{"compound": "isolated neutral F–In diatomic system", "system": "lowest electronic state found, head-on collision, by centre-of-mass energy", "method": "scalar-relativistic MP2", "remark": "not checked against measurements", "distance of closest approach at 1 eV [Å]": 1.462, "distance of closest approach at 3 eV [Å]": 1.419, "distance of closest approach at 10 eV [Å]": 1.316, "distance of closest approach at 30 eV [Å]": 1.160, "distance of closest approach at 100 eV [Å]": 0.924, "distance of closest approach at 300 eV [Å]": 0.693}
{"compound": "clean (100) facet of TiN", "system": "ordered monolayer of the alkyne C14H26 (R-C≡CH → RCC* + ½ H2, R = dodecyl)", "method": "BEEF-vdW on rev-vdW-DF2 geometries", "remark": "not checked against measurements; a small difference, which magnifies errors", "reaction energy per additional molecule as coverage goes from 3.20 to 3.74 nm⁻² (negative if favourable) [eV]": -2.2, "reaction energy per additional molecule as coverage goes from 3.74 to 4.48 nm⁻² (negative if favourable) [eV]": -1.1}
{"compound": "W replacing In, plus added H, near the interface of an amorphous HfO2 layer on amorphous In3GaZn2O8", "system": "3.0 Å into the amorphous In3GaZn2O8 from interface 1", "method": "r2SCAN", "remark": "one site in one model; not checked against measurements", "binding energy with respect to atomic H (positive = exothermic binding), q = +2 → +2 [eV]": 2.15}
{"compound": "reaction Al(hfac)(CH3)* → Al(CH3)* + hfac* on Ru(0001)", "system": "hfac: hexafluoroacetylacetonate", "method": "r2SCAN+rVV10//rev-vdW-DF2", "remark": "the same calculation in rev-vdW-DF2 missed its lab check", "transition-state energy relative to the adsorbed reactant [eV]": 1.31}
{"compound": "SiH3CH3 adsorbed on Si-terminated TiSi2(111) (Strukturbericht C54)", "method": "detailed balance with unit sticking on rev-vdW-DF2", "remark": "this method missed its lab check on binding energies", "log10 k_des(200 °C) in s⁻¹": 11.5, "log10 k_des(300 °C) in s⁻¹": 12.2, "log10 k_des(400 °C) in s⁻¹": 12.6}
{"compound": "NH3 on the bare copper (110) surface", "system": "coverage 0.93 per nm², intact", "method": "r2SCAN+rVV10", "surface preparation energy (distortion to the adsorption geometry) [eV]": 0.04, "E_def(adsorbate) [eV]": 0.00, "interaction energy of adsorbate and substrate frozen in their adsorbed geometries [eV]": -1.06, "nonlocal vdW term of the adsorption energy [eV]": -0.15, "ΔZPE of adsorption [eV]": 0.09, "top harmonic vibrational wavenumber of the adsorbate [1/cm]": 3554}
{"compound": "F-terminated wurtzite ZnO(10-10) with 11.9 F/nm²", "system": "ligand transfer F* + Al(C2H5)3 → C2H5* + AlF(C2H5)2, which hands C2H5 to a top Zn atom (originally bonded to 4 F and 1 O), 1.34 nm² cell", "method": "r2SCAN+rVV10", "remark": "this method missed its lab check on barriers; a higher saddle may lie on the way; a lower path may exist; its electronic state is in doubt; the surface is metastable, as it has a lower form", "reverse reaction barrier with the products still adsorbed [eV]": 1.10, "maximum energy climb along the path through desorption, from any state to a later one [eV]": 1.82}
{"compound": "hcp cobalt", "space_group": "P6_3/mmc", "system": "Ru–vacancy pair (v_{Co}–Ru_{Co}), in the lowest form on its migration path", "method": "PBEsol", "remark": "a rival form or path lies close; the same calculation in RPBE missed its lab check", "defect relaxation volume [Å3]": -0.6}
{"compound": "amorphous In-Ga-Zn-O (In:Ga:Zn = 4:1:1)", "system": "In atom (bonded to 5 O; to 6 O without the defect; 2.19 Å from the defect) at an O vacancy (charge 0; the missing O was bonded to 4 In; nearest metals In at 1.6 Å, In at 2.0 Å, In at 2.2 Å, In at 2.6 Å and Ga at 3.7 Å)", "method": "HSE06 on r2SCAN geometries", "remark": "such values missed their lab check, which had only other elements; a learned potential made the glass; it may ionize in a larger cell", "¹¹⁵In quadrupolar coupling constant C_Q [MHz]": 99}
{"compound": "rearranged OH-terminated amorphous InGaZnO4 after adsorption of 0.9 HF/nm²", "system": "1.16 nm² cell", "method": "r2SCAN+rVV10", "remark": "one patch of a glass that a learned potential made", "mean Bader charge of added F bonded to 1 Ga [e]": -0.79, "average F-Ga distance for added F with 1 bonded Ga neighbors [Å]": 1.836}
{"compound": "an intermediate of the gas-phase oxidative addition Rh(EtCp) + SiH4 → RhH(EtCp)(SiH3)", "system": "triplet, with both the old and the new bonds", "method": "r2SCAN-D4//ωB97X-D3(BJ)", "remark": "not checked against measurements", "relative enthalpy ΔH at 298 K (isolated reactants taken as zero) [kJ/mol]": -152.9}
{"compound": "B adatom layer on the (111) face of platinum", "system": "1.29 nm² cell", "method": "rev-vdW-DF2", "remark": "the surface itself rearranges; may be far too high, as forms that rebuild the surface were set aside", "Φ at 21.8 adsorbates per nm² [eV]": 5.27, "average Bader charge per adsorbate at a coverage of 21.8 nm⁻² [e]": 0.19, "Φ at 23.3 adsorbates per nm² [eV]": 5.20, "average Bader charge per adsorbate at a coverage of 23.3 nm⁻² [e]": 0.15}
{"compound": "Al(111) (clean surface)", "system": "Si atom (in C3H9Si; bonded to 3 C, and to Al of the surface) of the adsorbed product of the step SiMe3(NMe2) → SiMe3* + NMe2*, coverage 0.91 per nm²", "method": "r2SCAN on r2SCAN+rVV10 geometries", "remark": "the product may have lower forms", "Si Bader charge (ground state) [e]": 1.66, "Bader charge of Si with the core hole (hole charge included) [e]": 0.98, "number of electrons gained by the adsorbate on core-hole formation from Bader analysis, which overestimates the charge transfer": 0.67}
{"compound": "hydroxylated alpha-Al2O3 (0001) carrying 15.3 × 10¹⁴ bridging OH/cm²", "system": "band of the bend of OH bonded to two Al (the 4th highest in wavenumber of 4 such; 3 modes per cell) at the reacting site after the step O-H* + Hf(MeCp)2Me(OMe) → O-Hf(MeCp)2(OMe)* + CH4, 1.4 nm² cell", "method": "rev-vdW-DF2", "remark": "not checked against measurements; the product may have lower forms; less sure, as it couples to atoms that were held", "infrared intensity per cell for polarization perpendicular to the surface [km/mol]": 13}
{"compound": "gaseous Ti(NMe2)2(OH)2", "method": "PBE0-D3(BJ)", "molecular dipole [D]": 1.01, "HOMO level [eV]": -6.14, "calculated H-L gap [eV]": 5.53, "E_ZPVE [kJ/mol]": 496.6, "standard molar entropy S°_m(298 K) [J/(mol K)]": 500, "strongest IR band position (harmonic) [1/cm]": 2974}
{"compound": "the reaction SiO* → O* + Si* on Al-terminated γ-TiAl(110)", "method": "harmonic transition-state theory on rev-vdW-DF2", "remark": "this method missed its lab check on barriers; the saddle has no imaginary mode on a rigid slab", "log10 of the forward rate constant in s⁻¹ at 200 °C": 12.5, "log10 of the forward rate constant in s⁻¹ at 300 °C": 12.6, "log10 of the forward rate constant in s⁻¹ at 400 °C": 12.6, "common logarithm of the rate constant of the back reaction in s⁻¹ per site, at 300 °C and unit coverages": 7.3, "log10 of the probability of reaction per surface impingement from the gas at 300 °C": 0.0}
{"compound": "free-standing (100) slab of tetragonal (P42/nmc) HfO2 with 8 cation layers", "system": "indexed on a 3.6 × 3.6 × 5.2 Å cell, at -1.5% biaxial strain, bare", "method": "r2SCAN+rVV10", "remark": "not checked against measurements; the film left that phase as it relaxed, and what it became depends on the search", "mean bond length of surface oxygen with 3 cation neighbours [Å]": 2.12, "average Bader charge on surface O atoms bonded to 3 cations [e]": -1.31}
{"compound": "single nickel atom substituted into the palladium lattice 4.5 Å beneath the (111) face", "method": "rev-vdW-DF2", "remark": "this method missed its lab check on pure metals; magnetic, but relaxed without spin", "energy of substituting an atom from ferromagnetic solid nickel for palladium, with the removed atom going to solid palladium [eV]": 0.16}
{"compound": "otherwise H-terminated 4H-SiC(0001) with bilayer steps", "system": "reaction GeH4(g) → GeH3* + H* (dissociative adsorption; GeH3 goes to the C atom and H to the Si atom) at an atom of a step's edge and the lower terrace's nearest (bare C and bare Si), 2.62 nm² cell", "method": "r2SCAN+rVV10", "remark": "this method missed its lab check on barriers; a barrierless path may exist; a lower path may exist", "activation energy from the adsorbed state [eV]": 0.11, "relative energy of the transition state (zero = separated reactants) [eV]": -0.11, "barrier for the reverse reaction [eV]": 2.97, "overall energy barrier (largest rise from any state to a later one) [eV]": 0.11}
{"compound": "IrO on the (211) surface of iridium", "method": "rev-vdW-DF2", "shortest adsorbate-surface Ir-Ir bond length [Å]": 2.58, "Ir–O bond length in the adsorbate [Å]": 1.71}
{"compound": "amorphous In-Ga-Zn oxide (In:Ga:Zn = 2:3:1)", "system": "O atom (bonded to 1 In, 1 Ga and 1 Zn at 1.89 to 2.08 Å), defect-free, quenched sample 2", "method": "r2SCAN with semicore states", "remark": "such values missed their lab check; a learned potential made the glass", "C_Q (e²qQ/h) of ¹⁷O [MHz]": 5.44}
{"compound": "amorphous In-Ga-Zn-O (In:Ga:Zn = 1:1:2)", "system": "O atom (bonded to 2 Ga and 1 Zn; 2.60 Å from the defect) at interstitial H (charge -1; as H on metal; nearest metals Zn at 1.8 Å, In at 1.9 Å, Zn at 2.9 Å, Ga at 3.0 Å and Zn at 3.2 Å)", "method": "r2SCAN", "remark": "not checked against measurements; a learned potential made the glass; usually not the lowest form at this charge; without the cell's charged background, about 0.2 eV higher per unit of positive charge; with the core hole its sign may differ", "initial-state contribution to the O 1s binding energy shift from the average over O atoms in the defect-free film [eV]": -0.11, "defect-induced initial-state shift in the O 1s binding energy of the same atom [eV]": -0.23}
{"compound": "bare (110) face of InP", "system": "surface In atom (bonded to 3 P, and to O of the adsorbate; 0.5 Å below the adsorbate-free surface's top heavy atom) beside intact adsorbed acetic acid, coverage 0.68 per nm²", "method": "r2SCAN+rVV10", "minimum bond distance r_min(In–P) [Å]": 2.53, "maximum In–P bond length [Å]": 2.54, "In–O bond length to the adsorbate [Å]": 2.26}
{"compound": "layered hexagonal phase of AlN containing beryllium at 4.17% and hafnium at 4.17% of the cation sites, constrained to stay flat", "system": "stress-free, one quasi-random Al44Be2Hf2N48 cell", "method": "HSE06 on r2SCAN+rVV10 geometries", "remark": "not checked against measurements", "energy difference from the wurtzite phase, E − E_wurtzite [meV per formula unit]": 197.6}
{"compound": "O transfer from adsorbed cyclo[CH(O)CH2CH2CHCHCH] to the Mo(110) surface to form adsorbed chd", "system": "chd: 1,3-cyclohexadiene", "method": "harmonic transition-state theory on optB88-vdW//rev-vdW-DF2", "remark": "the same calculation in rev-vdW-DF2 missed its lab check on barriers", "log10 of the forward rate constant in s⁻¹ at 200 °C": 10.6, "log10 of the forward rate constant in s⁻¹ at 300 °C": 11.2, "log10 of the forward rate constant in s⁻¹ at 400 °C": 11.5, "common logarithm of the rate constant of the back reaction in s⁻¹ per site, at 300 °C and unit coverages": -1.4}
{"compound": "HfCp(NMe2)3 adsorbed on bare cubic TaN(100), distorted", "system": "coverage 0.65 per nm², intact", "method": "r2SCAN+rVV10", "remark": "this method missed its lab check; the thin slab distorts; the surface is metastable, as it has a lower form; a bond of the surface opens", "adsorption energy (negative if bound) [eV]": -3.74}
{"compound": "OH-terminated α-cristobalite SiO2(101) bearing 4.9 single Si–OH groups per square nanometer", "system": "N atom (in C6H16MoN3; bonded to H and Mo; accepting an H bond from O) of the adsorbed product of the step O-Mo(NtBu)2(NMe2)* → O-Mo(NtBu)(NMe2)(NH)* + Me2C=CH2 (earlier: Mo(NtBu)2(NMe2)2 binds at O-H and loses NMe2 as HNMe2), coverage 0.61 per nm²", "method": "r2SCAN on r2SCAN+rVV10 geometries", "remark": "the product may have lower forms", "N Bader charge (ground state) [e]": -1.18, "Bader charge of N with the core hole (hole charge included) [e]": -1.13, "number of electrons gained by the adsorbate on core-hole formation from Bader analysis, which overestimates the charge transfer": 0.19}
{"compound": "gaseous W(CO)5(N2)", "system": "name: pentacarbonyl(dinitrogen)tungsten", "method": "ωB97M-V without VV10//ωB97X-D3(BJ)", "remark": "not checked against measurements", "mean electronic polarisability at zero frequency [Å3]": 22.0}
{"compound": "[Ni(C6H5O7)(H2O)3]- (solvent: water)", "system": "octahedral, triplet, ligand bound by 1 alcohol OH and 2 carboxyl O, protonated at coordinated alcohol O; ligand, in any protonation state: citrate", "method": "B3LYP-D4/C-PCM with 12 explicit outer waters", "Ni–O(ligand carboxyl) bond distance (mean) [Å]": 2.051, "mean bond length from Ni to the ligand's alcohol OH [Å]": 2.096, "average Ni–OH₂ bond length [Å]": 2.098, "H-bond count with outer waters (solute as donor)": 5, "number of hydrogen bonds accepted from outer-sphere water molecules": 11}
{"compound": "tetragonal (P42/nmc) ZrO2 doped with 6.25 at.% Si (cation basis)", "system": "clamped to the polar phase's (111) plane at +1% biaxial strain, in its own lowest orientation, one quasi-random Zr30Si2O64 cell", "method": "r2SCAN", "remark": "the same calculation in r2SCAN+rVV10 missed its lab check; the tetragonal cell is distorted, and is tetragonal only on average", "mean strain-clamped static permittivity, electronic plus ionic": 32.7, "out-of-plane static dielectric constant (constant strain, fourfold axis ~55° from the surface normal)": 31.1, "lowest eigenvalue of the clamped static dielectric tensor": 21.9, "middle principal static relative permittivity at fixed strain": 35.7, "ε_max^S (static, largest principal value)": 40.6}
{"compound": "B2 RhGa", "method": "PBEsol", "lattice parameter a [Å]": 2.995, "experiment": "a = 3.01 Å (CsCl type)"}
{"compound": "amorphous In-Ga-Zn oxide (In:Ga:Zn = 2:2:1)", "system": "O atom (bonded to 2 In and 1 Ga at 1.85 to 2.17 Å), defect-free, quenched sample 7", "method": "LAK on r2SCAN geometries", "remark": "such values missed their lab check; a learned potential made the glass", "C_Q (e²qQ/h) of ¹⁷O [MHz]": 4.02}